triclinic C₅H₁₁N₂O₅P in P1̄ was studied in r²SCAN+rVV10, where its bulk over shear modulus equals 3.03, its longitudinal sound speed equals 4.36 km/s, its transverse sound speed equals 2.09 km/s, its mean sound speed equals 2.35 km/s, its Debye temperature equals 337 K and its minimum lattice thermal conductivity equals 1.1 W/(m K).